crystal & system & theory & remark & zero-point correction to the forward barrier (with hydrogen) [eV] & zero-point correction to the forward barrier (with deuterium) [eV] & zero-point correction to the reverse barrier (with hydrogen) [eV] & zero-point correction to the reverse barrier (with deuterium) [eV] & zero-point correction to the reaction energy (with hydrogen) [eV] & zero-point correction to the reaction energy (with deuterium) [eV] \\
\hline
three-Ga-backed As dangling-bond trap near the HfO$_2$-on-GaAs(110) interface & 1.2 Å into the GaAs from interface 2, the lower (110) face of GaAs against HfO2, total charge 0, reaction: As• + NH3 → As-NH2 + H & r²SCAN & one path at one site in one model; the released atom ends up bonded, not free; more than one step, with one saddle converged; only H's modes are counted, with one too many at the saddle; not checked against measurements & -0.160 & -0.113 & -0.006 & -0.004 & -0.154 & -0.109 \\
Ge•(Si₂Ge) dangling bond near the relaxed Si$_{0.5}$Ge$_{0.5}$(001)/SiO$_2$ boundary & 0.5 Å into the Si0.5Ge0.5 from interface 2, total charge 0, reaction: Ge-H + H2O → Ge-OH + H2 & r²SCAN & one path at one site in one model; the products have a lower arrangement; only H's modes are counted; not checked against measurements & -0.142 & -0.101 & -0.057 & -0.040 & -0.085 & -0.060 \\
SiO$_2$ on (001)-oriented Si & Si dangling bond (backed by three Si, a model of the Pb1 centre) near the interface, 0.6 Å into the Si from interface 2, total charge 0, reaction: Si-H + H2S → Si-SH + H2 & r²SCAN & one path at one site in one model; the reactants have a lower arrangement; only H's modes are counted; not checked against measurements & -0.113 & -0.080 & -0.042 & -0.030 & -0.071 & -0.050 \\
a regular Hf-O bond near the interface of HfO2 on In-terminated InP(001) & 3.0 Å into the amorphous HfO2 from interface 1, the upper cation-terminated (001) face of InP against HfO2, total charge 0, reaction: Hf-O + H2 → Hf-H + H-O & r²SCAN & one path at one site in one model; the bonds that change differ from those named; only H's modes are counted, with one too many at the saddle; not checked against measurements & -0.023 & -0.016 & -0.103 & -0.073 & 0.080 & 0.057 \\
O vacancy near the GeO$_2$/Ge(001) interface (model 2) & 1.5 Å into the Ge from interface 1, total charge +1, reaction: Ge-H-Ge → Ge-Ge + H on a nearby anion & r²SCAN & one path at one site in one model; the products have a lower arrangement; only H's modes are counted; not checked against measurements & -0.067 & -0.048 & -0.185 & -0.131 & 0.118 & 0.083 \\
a regular Al-Sn bond near the interface of amorphous Al2O3 on SnO(001) & 0.7 Å into the SnO from interface 1, total charge 0, reaction: Al-Sn + HCl → Al-Cl + H-Sn & r2SCAN+rVV10 & one path at one site in one model; only H's modes are counted; not checked against measurements & -0.081 & -0.057 & -0.085 & -0.060 & 0.003 & 0.002 \\
a Si dangling bond (backed by three Si) near the interface of Al2O3 on Si(001) & 0.5 Å into the Si from interface 2, the lower (001) face of Si against Al2O3, total charge 0, reaction: Si-H + H′2 → Si-H′ + HH′ & r²SCAN & one path at one site in one model; only H's modes are counted; the same calculation in HSE06 missed its lab check & -0.049 & -0.035 & -0.058 & -0.041 & 0.009 & 0.006 \\
three-Ga-backed N dangling-bond trap near the HfO$_2$-on-GaN(0001) interface & 1.2 Å into the GaN from interface 2, the N face, (000-1), of GaN against HfO2, total charge 0, reaction: N-H → bare N + H on a nearby anion & r²SCAN & one path at one site in one model; only H's modes are counted; not checked against measurements & -0.161 & -0.114 & -0.143 & -0.101 & -0.018 & -0.013 \\
Ge•(Si₂Ge) dangling bond near the relaxed Si$_{0.25}$Ge$_{0.75}$(001)/SiO$_2$ boundary & 0.9 Å into the Si0.25Ge0.75 from interface 1, total charge 0, reaction: Ge-H + H′2 → Ge-H′ + HH′ & r²SCAN & one path at one site in one model; the products have a lower arrangement; only H's modes are counted; the same calculation in HSE06 missed its lab check & -0.049 & -0.035 & -0.110 & -0.078 & 0.061 & 0.043 \\
an O vacancy near the interface of Al-doped HfO2/SiO2 on Si(001) & 0.2 Å into the amorphous HfO2 from interface 3, the second interface of SiO2 with HfO2, total charge 0, reaction: the O vacancy + H2 → 2 H on its cations & r²SCAN & one path at one site in one model; may include a change elsewhere in the stack; only H's modes are counted; not checked against measurements & -0.066 & -0.047 & -0.072 & -0.051 & 0.007 & 0.005 \\
an N dangling bond (backed by three Ga) near the interface of Al2SiO5 on GaN(0001) & 1.0 Å into the GaN from interface 2, the N face, (000-1), of GaN against Al2SiO5, total charge 0, reaction: N-H + H′2 → N-H′ + HH′ & r²SCAN & one path at one site in one model; only H's modes are counted; not checked against measurements & -0.046 & -0.032 & -0.047 & -0.033 & 0.001 & 0.001 \\